Calculated properties

Crystal	System	Method	Remark	Result
an N dangling bond (backed by two Si and one Ga) near the interface of Si3N4 on the polar faces of GaN	1.3 Å into the amorphous Si3N4 from interface 1, the Ga face, (0001), of GaN against Si3N4, total charge 0, reaction: N-H + H′2 → N-H′ + HH′	HSE06 + transition-state theory with a kT/h prefactor	one path at one site in one model; an end point may not be fully relaxed; more than one step, with one saddle converged; not checked against measurements	log10 of the ZPE-corrected forward rate constant in s⁻¹ at 125 °C -0.9; log10 of the ZPE-corrected forward rate constant in s⁻¹ at 400 °C 5.0
regular Ga-O bond near the a-Al2O3/a-InGa3Zn2O8 interface	0.9 Å into the amorphous InGa3Zn2O8 from interface 2, total charge 0, reaction: Ga-O + H2 → Ga-H + H-O	RPBE + transition-state theory with a kT/h prefactor	one path at one site in one model; not checked against measurements	log10 of the ZPE-corrected forward rate constant in s⁻¹ at 125 °C 1.6; log10 of the ZPE-corrected forward rate constant in s⁻¹ at 400 °C 6.4; log10 k_r (s⁻¹, ZPE-corrected, T = 125 °C) 10.6; log10 k_r (s⁻¹, ZPE-corrected, T = 400 °C) 11.8
Si DB backed by three C atoms near the 4H-SiC(0001)/Al2O3 interface	0.8 Å into the 4H-SiC from interface 1, the Si face, (0001), of 4H-SiC against Al2O3, total charge 0, reaction: Si• + H2O → Si-OH + H	HISS + transition-state theory with a kT/h prefactor	one path at one site in one model; an end point may not be fully relaxed; more than one step, with one saddle converged; not checked against measurements	log10 of the ZPE-corrected forward rate constant in s⁻¹ at 125 °C 7.1; log10 of the ZPE-corrected forward rate constant in s⁻¹ at 400 °C 9.7
silicon dangling bond with two O back-bonds and one Si back-bond near the SiO2/Si(001) interface (model no. 2)	0.9 Å into the amorphous SiO2 from interface 1, total charge 0, reaction: Si-H + HF → Si-F + H2	HISS + transition-state theory with a kT/h prefactor	one path at one site in one model; the reactants have a lower arrangement; not checked against measurements	log10 of the ZPE-corrected forward rate constant in s⁻¹ at 125 °C -3.3; log10 of the ZPE-corrected forward rate constant in s⁻¹ at 400 °C 3.5
a regular O atom near the interface of amorphous HfO2 on amorphous InGaZn4O7	5.5 Å into the amorphous HfO2 from interface 2, total charge +1, reaction: among the atoms of O-H, a step that breaks O-H, O-Hf, Hf-H and Hf-O and forms Ga-O, O-Hf, O-Hf, Hf-O, Hf-O, Hf-O and O-H	r2SCAN + transition-state theory with a kT/h prefactor	one path at one site in one model; a more direct path may be much lower; not checked against measurements	log10 of the ZPE-corrected forward rate constant in s⁻¹ at 125 °C 8.2; log10 of the ZPE-corrected forward rate constant in s⁻¹ at 400 °C 10.4; log10 k_r (s⁻¹, ZPE-corrected, T = 125 °C) -8.7; log10 k_r (s⁻¹, ZPE-corrected, T = 400 °C) 0.4
a Ge dangling bond (backed by two Ge and one Si) near the interface of SiO2 on relaxed Si0.25Ge0.75(001)	0.5 Å into the Si0.25Ge0.75 from interface 2, total charge +1, reaction: Ge-H + H on an anion → bare Ge + H2	HSE06 + transition-state theory with a kT/h prefactor	one path at one site in one model; this method missed its lab check	log10 of the ZPE-corrected forward rate constant in s⁻¹ at 125 °C 6.5; log10 of the ZPE-corrected forward rate constant in s⁻¹ at 400 °C 9.4; log10 k_r (s⁻¹, ZPE-corrected, T = 125 °C) 8.3; log10 k_r (s⁻¹, ZPE-corrected, T = 400 °C) 10.4
Si dangling bond back-bonded to three O atoms near the interface of SiO2 on Si0.75Ge0.25(001) strained to Si	3.6 Å into the amorphous SiO2 from interface 2, total charge 0, reaction: Si• + HCl → Si-Cl + H	LC-ωPBE + transition-state theory with a kT/h prefactor	one path at one site in one model; the released atom ends up bonded, not free; an end point may not be fully relaxed; not checked against measurements	log10 of the ZPE-corrected forward rate constant in s⁻¹ at 125 °C 7.0; log10 of the ZPE-corrected forward rate constant in s⁻¹ at 400 °C 9.6; log10 k_r (s⁻¹, ZPE-corrected, T = 125 °C) -9.2; log10 k_r (s⁻¹, ZPE-corrected, T = 400 °C) 0.1
missing O atom near the interface of an Al2SiO5 film on GaN(0001)	0.8 Å into the amorphous Al2SiO5 from interface 1, the Ga face, (0001), of GaN against Al2SiO5, total charge +1, reaction: H in the O vacancy → the vacancy + H on a nearby anion	HSE06 + transition-state theory with a kT/h prefactor	one path at one site in one model; not checked against measurements	log10 of the ZPE-corrected forward rate constant in s⁻¹ at 125 °C -18.9; log10 of the ZPE-corrected forward rate constant in s⁻¹ at 400 °C -5.7
near-interface oxygen vacancy in a-HfO2/a-In3GaZn2O8	2.8 Å into the amorphous In3GaZn2O8 from interface 2, total charge 0, reaction: the O vacancy + H2 → 2 H on its cations	RPBE + transition-state theory with a kT/h prefactor	one path at one site in one model; not checked against measurements	log10 of the ZPE-corrected forward rate constant in s⁻¹ at 125 °C 5.1; log10 of the ZPE-corrected forward rate constant in s⁻¹ at 400 °C 8.6; log10 k_r (s⁻¹, ZPE-corrected, T = 125 °C) -1.0; log10 k_r (s⁻¹, ZPE-corrected, T = 400 °C) 4.9
a Si dangling bond (backed by three Si) near the interface of Al2O3 on Si(001)	0.5 Å into the Si from interface 2, the lower (001) face of Si against Al2O3, total charge 0, reaction: Si-H → bare Si + H in a nearby bond	HISS + transition-state theory with a kT/h prefactor	one path at one site in one model; the same calculation in HSE06 missed its lab check	log10 of the ZPE-corrected forward rate constant in s⁻¹ at 125 °C -20.5; log10 of the ZPE-corrected forward rate constant in s⁻¹ at 400 °C -6.6; log10 k_r (s⁻¹, ZPE-corrected, T = 125 °C) 2.8; log10 k_r (s⁻¹, ZPE-corrected, T = 400 °C) 7.2
near-interface Si dangling bond with three N back-bonds at Si3N4 on both polar faces of Al0.25Ga0.75N	1.0 Å into the amorphous Si3N4 from interface 2, the N face, (000-1), of Al0.25Ga0.75N against Si3N4, total charge 0, reaction: among the atoms of Si• + HCl, a step that breaks N-Si and Si-H and forms N-H and Si-Cl	r2SCAN + transition-state theory with a kT/h prefactor	one path at one site in one model; a more direct path may be much lower; not checked against measurements	log10 of the ZPE-corrected forward rate constant in s⁻¹ at 125 °C -1.1; log10 of the ZPE-corrected forward rate constant in s⁻¹ at 400 °C 4.9
near-interface oxygen vacancy in a-HfO2/a-SiO2	5.4 Å into the amorphous SiO2 from interface 1, total charge 0, reaction: Si-Si + H2 → Si-H + H-Si	r2SCAN + transition-state theory with a kT/h prefactor	one path at one site in one model; not checked against measurements	log10 of the ZPE-corrected forward rate constant in s⁻¹ at 125 °C -29.9; log10 of the ZPE-corrected forward rate constant in s⁻¹ at 400 °C -12.2
regular Zn-O bond near the a-HfO2/a-InGaZnO4 interface	0.4 Å into the amorphous HfO2 from interface 1, total charge 0, reaction: among the atoms of Zn-O + HF, a step that breaks Ga-O, Ga-O, Zn-O, Zn-O, O-H, Hf-O and Hf-O and forms Zn-O, O-H and Hf-O	RPBE + transition-state theory with a kT/h prefactor	one path at one site in one model; a more direct path may be much lower; more than one step, with one saddle converged; not checked against measurements	log10 of the ZPE-corrected forward rate constant in s⁻¹ at 125 °C -6.9; log10 of the ZPE-corrected forward rate constant in s⁻¹ at 400 °C 1.4; log10 k_r (s⁻¹, ZPE-corrected, T = 125 °C) -6.5; log10 k_r (s⁻¹, ZPE-corrected, T = 400 °C) 1.7
threefold-coordinated Si atom bonded to two N and one O, close to the Si4O5N2/Si(001) interface	4.1 Å into the amorphous Si4O5N2 from interface 1, total charge 0, reaction: Si-H + H′2 → Si-H′ + HH′	r2SCAN + transition-state theory with a kT/h prefactor	one path at one site in one model; not checked against measurements	log10 of the ZPE-corrected forward rate constant in s⁻¹ at 125 °C -11.6; log10 of the ZPE-corrected forward rate constant in s⁻¹ at 400 °C -1.3; log10 k_r (s⁻¹, ZPE-corrected, T = 125 °C) -25.7; log10 k_r (s⁻¹, ZPE-corrected, T = 400 °C) -9.7
near-interface V_O, amorphous SiO2 on 1L MoS2	2.5 Å into the amorphous SiO2 from interface 1, total charge 0, reaction: Si-Si + HF → Si-F + H-Si	r2SCAN+rVV10 + transition-state theory with a kT/h prefactor	one path at one site in one model; not checked against measurements	log10 of the ZPE-corrected forward rate constant in s⁻¹ at 125 °C 2.7; log10 of the ZPE-corrected forward rate constant in s⁻¹ at 400 °C 7.1; log10 k_r (s⁻¹, ZPE-corrected, T = 125 °C) -32.9; log10 k_r (s⁻¹, ZPE-corrected, T = 400 °C) -14.0
near-interface oxygen vacancy in a-HfO2/a-InGa3Zn2O8	2.6 Å into the amorphous InGa3Zn2O8 from interface 2, total charge +2, reaction: H in the O vacancy + H on a nearby anion → the vacancy + H2	HSE06 + transition-state theory with a kT/h prefactor	one path at one site in one model; the reactants have a lower arrangement; not checked against measurements	log10 of the ZPE-corrected forward rate constant in s⁻¹ at 125 °C 7.0; log10 of the ZPE-corrected forward rate constant in s⁻¹ at 400 °C 9.6
Ge dangling-bond defect of the Ge_2O≡Ge type near the interface of GeO2 on Ge(001)	0.9 Å into the Ge from interface 1, total charge 0, reaction: Ge-H → bare Ge + H on a nearby anion	RPBE + transition-state theory with a kT/h prefactor	one path at one site in one model; not checked against measurements	log10 of the ZPE-corrected forward rate constant in s⁻¹ at 125 °C 5.8; log10 of the ZPE-corrected forward rate constant in s⁻¹ at 400 °C 9.0
Si dangling bond (back-bonded to two Ge and one O) near the HfO2/SiO2/Si0.75Ge0.25(001) interface with Si0.75Ge0.25 strained to Si	0.4 Å into the Si0.75Ge0.25 from interface 4, the lower (001) face of Si0.75Ge0.25 against SiO2, total charge 0, reaction: Si• + H2 → Si-H + H	r2SCAN + transition-state theory with a kT/h prefactor	one path at one site in one model; the released atom ends up bonded, not free; the same calculation in HSE06 missed its lab check	log10 of the ZPE-corrected forward rate constant in s⁻¹ at 125 °C 2.3; log10 of the ZPE-corrected forward rate constant in s⁻¹ at 400 °C 6.9
O vacancy near the interface of HfO2 on SiO2 on Si(001)	0.3 Å into the Si from interface 1, the upper (001) face of Si against SiO2, total charge 0, reaction: Si-Si + H2 → Si-H + H-Si	r2SCAN + transition-state theory with a kT/h prefactor	one path at one site in one model; not checked against measurements	log10 of the ZPE-corrected forward rate constant in s⁻¹ at 125 °C -16.3; log10 of the ZPE-corrected forward rate constant in s⁻¹ at 400 °C -4.1; log10 k_r (s⁻¹, ZPE-corrected, T = 125 °C) -4.5; log10 k_r (s⁻¹, ZPE-corrected, T = 400 °C) 2.8
an N dangling bond (backed by two Ga and one Al) near the interface of Al2O3 on Al0.25Ga0.75N(0001)	1.1 Å into the Al0.25Ga0.75N from interface 2, the N face, (000-1), of Al0.25Ga0.75N against Al2O3, total charge +1, reaction: among the atoms of N-H + H on an anion, a step that breaks N-H and O-H and forms N-H and O-H	r2SCAN + transition-state theory with a kT/h prefactor	one path at one site in one model; a more direct path may be much lower; more than one step, with one saddle converged; not checked against measurements	log10 of the ZPE-corrected forward rate constant in s⁻¹ at 125 °C 5.9; log10 of the ZPE-corrected forward rate constant in s⁻¹ at 400 °C 9.0; log10 k_r (s⁻¹, ZPE-corrected, T = 125 °C) 5.9; log10 k_r (s⁻¹, ZPE-corrected, T = 400 °C) 9.0
nitrogen vacancy near the Si2N2O/Si(001) interface	1.4 Å into the amorphous Si2N2O from interface 1, total charge +1, reaction: among the atoms of the N vacancy + H2, a step that breaks N-Si, Si-Si and H-H and forms Si-H and Si-H	HISS + transition-state theory with a kT/h prefactor	one path at one site in one model; a more direct path may be much lower; not checked against measurements	log10 of the ZPE-corrected forward rate constant in s⁻¹ at 125 °C -1.6; log10 of the ZPE-corrected forward rate constant in s⁻¹ at 400 °C 4.6; log10 k_r (s⁻¹, ZPE-corrected, T = 125 °C) -3.7; log10 k_r (s⁻¹, ZPE-corrected, T = 400 °C) 3.3
an O vacancy near the interface of amorphous SiO2 on amorphous InGaZnO4 (model 2)	2.1 Å into the amorphous InGaZnO4 from interface 2, total charge +2, reaction: H in the O vacancy + H on a nearby anion → the vacancy + H2	HSE06 + transition-state theory with a kT/h prefactor	one path at one site in one model; an end point may not be fully relaxed; not checked against measurements	log10 of the ZPE-corrected forward rate constant in s⁻¹ at 125 °C 0.1; log10 of the ZPE-corrected forward rate constant in s⁻¹ at 400 °C 5.6
C DB backed by three Si atoms near the 4H-SiC(11-20)/SiO2 interface	0.8 Å into the 4H-SiC from interface 2, total charge 0, reaction: C• + H2 → C-H + H	HISS + transition-state theory with a kT/h prefactor	one path at one site in one model; the same calculation in HSE06 missed its lab check	log10 of the ZPE-corrected forward rate constant in s⁻¹ at 125 °C 1.3; log10 of the ZPE-corrected forward rate constant in s⁻¹ at 400 °C 6.3; log10 k_r (s⁻¹, ZPE-corrected, T = 125 °C) 3.4; log10 k_r (s⁻¹, ZPE-corrected, T = 400 °C) 7.5
a regular In-O bond near the interface of amorphous HfO2 on amorphous In2O3	1.1 Å into the amorphous In2O3 from interface 2, total charge 0, reaction: In-O + H2 → In-H + H-O	r2SCAN + transition-state theory with a kT/h prefactor	one path at one site in one model; an end point may not be fully relaxed; not checked against measurements	log10 of the ZPE-corrected forward rate constant in s⁻¹ at 125 °C 10.3; log10 of the ZPE-corrected forward rate constant in s⁻¹ at 400 °C 11.6; log10 k_r (s⁻¹, ZPE-corrected, T = 125 °C) 6.2; log10 k_r (s⁻¹, ZPE-corrected, T = 400 °C) 9.1
a regular As-As bond near the interface of Al2O3 on As-terminated GaAs(001)	1.0 Å into the GaAs from interface 1, the upper As-terminated (001) face of GaAs against Al2O3, total charge 0, reaction: As-As + H2O → As-OH + H-As	HISS + transition-state theory with a kT/h prefactor	one path at one site in one model; an end point may not be fully relaxed; not checked against measurements	log10 of the ZPE-corrected forward rate constant in s⁻¹ at 125 °C -11.7; log10 of the ZPE-corrected forward rate constant in s⁻¹ at 400 °C -1.4; log10 k_r (s⁻¹, ZPE-corrected, T = 125 °C) 4.2; log10 k_r (s⁻¹, ZPE-corrected, T = 400 °C) 8.0
oxygen vacancy (V_O) in the vicinity of the β-Ga2O3(-201)/amorphous SiO2 interface	1.0 Å into the β-Ga2O3 from interface 1, total charge +1, reaction: H in the O vacancy → the vacancy + H on a nearby anion	r2SCAN + transition-state theory with a kT/h prefactor	one path at one site in one model; not checked against measurements	log10 of the ZPE-corrected forward rate constant in s⁻¹ at 125 °C -7.8; log10 of the ZPE-corrected forward rate constant in s⁻¹ at 400 °C 0.9; log10 k_r (s⁻¹, ZPE-corrected, T = 125 °C) -15.5; log10 k_r (s⁻¹, ZPE-corrected, T = 400 °C) -3.6
an As dangling bond (backed by one Al, one Ga and one In) near the interface of Al2O3 on As-terminated In0.5Ga0.5As(001)	1.1 Å into the In0.5Ga0.5As from interface 1, the upper As-terminated (001) face of In0.5Ga0.5As against Al2O3, total charge 0, reaction: among the atoms of As• + H2O, a step that breaks O-H and forms As-H	HSE06 + transition-state theory with a kT/h prefactor	one path at one site in one model; a more direct path may be much lower; may include a change elsewhere in the stack; not checked against measurements	log10 of the ZPE-corrected forward rate constant in s⁻¹ at 125 °C 9.1; log10 of the ZPE-corrected forward rate constant in s⁻¹ at 400 °C 10.9
a Ge dangling bond (backed by two Si and one Ge) near the interface of SiO2 on relaxed Si0.5Ge0.5(001)	1.4 Å into the Si0.5Ge0.5 from interface 1, total charge 0, reaction: Ge-H → bare Ge + H in a nearby bond	HISS + transition-state theory with a kT/h prefactor	one path at one site in one model; the same calculation in HSE06 missed its lab check	log10 of the ZPE-corrected forward rate constant in s⁻¹ at 125 °C -17.7; log10 of the ZPE-corrected forward rate constant in s⁻¹ at 400 °C -5.0; log10 k_r (s⁻¹, ZPE-corrected, T = 125 °C) 5.0; log10 k_r (s⁻¹, ZPE-corrected, T = 400 °C) 8.5
near-interface oxygen vacancy in a-Al2O3/a-InGaZnO4	5.1 Å into the amorphous Al2O3 from interface 2, total charge 0, reaction: the O vacancy + H2 → 2 H on its cations	r2SCAN+rVV10 + transition-state theory with a kT/h prefactor	one path at one site in one model; not checked against measurements	log10 of the ZPE-corrected forward rate constant in s⁻¹ at 125 °C 6.5; log10 of the ZPE-corrected forward rate constant in s⁻¹ at 400 °C 9.4; log10 k_r (s⁻¹, ZPE-corrected, T = 125 °C) -6.8; log10 k_r (s⁻¹, ZPE-corrected, T = 400 °C) 1.5
a Ga dangling bond (backed by three N) near the interface of SiO2 on the polar faces of GaN	0.7 Å into the GaN from interface 1, the Ga face, (0001), of GaN against SiO2, total charge 0, reaction: Ga• + H2 → Ga-H + H	RPBE + transition-state theory with a kT/h prefactor	one path at one site in one model; the released atom ends up bonded, not free; not checked against measurements	log10 of the ZPE-corrected forward rate constant in s⁻¹ at 125 °C 2.8; log10 of the ZPE-corrected forward rate constant in s⁻¹ at 400 °C 7.2
a Si dangling bond (backed by one Ge, one O and one Si) near the interface of HfO2/SiO2 on Si0.5Ge0.5(001) strained to Si	0.7 Å into the Si0.5Ge0.5 from interface 1, the upper (001) face of Si0.5Ge0.5 against SiO2, total charge 0, reaction: Si• + H2O → Si-OH + H	LC-ωPBE + transition-state theory with a kT/h prefactor	one path at one site in one model; the molecule starts bonded to another atom; the released atom ends up bonded, not free; not checked against measurements	log10 of the ZPE-corrected forward rate constant in s⁻¹ at 125 °C -16.9; log10 of the ZPE-corrected forward rate constant in s⁻¹ at 400 °C -4.5